## HfTi4N5 (Immm)
PET-OMat-S (machine-learned potential) results
V/N: 10.1 Å³ per atom

## Sc₄Co₃Ge (P4/mmm)
DFT-PBEsol results
density of states N(E) averaged over approximately E_F ± 0.4 eV: 0.544 states/eV per atom
spin polarization around the Fermi energy: 8.20 %
largest on-site spin moment: 0.564 μB